First-principles data

Calculations on PbBeGeO4 in Cm with r2SCAN yield an electronic permittivity by r2SCAN of 3.75.
With r2SCAN+rVV10, we obtain for orthorhombic PbIBr (lead bromide iodide) in Pnma, no. 62 a largest Brillouin figure n⁷p²/ρv of 4193.9 10⁻⁹ m² s/kg, a change of the mean refractive index with pressure of 103.38 10⁻³ per GPa, a largest stress-optic coefficient of 90.6 per TPa and a largest acousto-optic figure of merit for longitudinal sound of 596.65 10⁻¹⁵ s³/kg.
Calculations on tetragonal MgCdGeSe₄ in I-4, no. 82 with r2SCAN, of the electrons alone, at long wavelengths yield a refractive index of 2.468 and a birefringence of 0.069.
With vdW-DF-cx, we obtain for TlHS in Pnma a calculated band gap of 0.76 eV.
Calculations on orthorhombic LiCm₂HO₃ in Immm, no. 71 with r2SCAN yield a largest atomic moment of 6.38 μB, a magnetisation of 0.00 T and a lead of parallel spins over the best other order of -32 meV per magnetic atom.
With HSE06, we obtain for TlCaI3 in Cmcm a calculated band gap of 4.09 eV.
Calculations on orthorhombic TaO(PO₄) (tantalum oxyphosphate) in Pnma, no. 62 with HSE06 yield a calculated band gap of 4.60 eV.
Calculations on LiC3 in P6/mmm with r2SCAN yield a volume of 7.4 Å³ per atom.
Calculations on Be2SnF6 in C2 with r2SCAN+rVV10 yield a static dielectric constant of 6.0.
With r2SCAN, we obtain for orthorhombic Mg₂PtO₄ in Imma, no. 74 a formation energy of -2.00 eV per atom.
Calculations on tetragonal RbBiTi₂O₆ in P4/mmm, no. 123 with r2SCAN+rVV10 yield a volume of 15.2 Å³ per atom.
Calculations on scheelite-type lithium scandium tetrafluoride (temperature: 300) with Boltzmann equation in PET-MAD (on a structure that the potential relaxed and DFT didn't) yield a mean lattice thermal conductivity at 300 K by the Boltzmann equation in a learned potential of 5.30 W/(m K), a lattice thermal conductivity in its best direction at 300 K by the Boltzmann equation in a learned potential of 5.40 W/(m K), a lattice thermal conductivity in its worst direction at 300 K by the Boltzmann equation in a learned potential of 5.20 W/(m K), a ratio of the best direction's lattice thermal conductivity to the worst's at 300 K by the Boltzmann equation in a learned potential of 1.03, a mean lattice thermal conductivity with one isotope of each element at 300 K by the Boltzmann equation in a learned potential of 5.40 W/(m K) and a mean width of the phonons, as a share of their frequency, at 300 K by the Boltzmann equation in a learned potential of 3.2 %.
Calculations on RhIr2PtAl4 in P4/mmm with r2SCAN yield a formation energy of -1.04 eV per atom.
With r2SCAN+rVV10, we obtain for KHSe in P4mm a net magnetic moment of 0.00 μB per atom.
With r2SCAN, we obtain for Ac2Hg2TlGa5 in P-4m2 a volume of 23.7 Å³ per atom.
With r2SCAN+rVV10, we obtain for K2Be3As3 in P-62m a net magnetic moment of 0.00 μB per atom.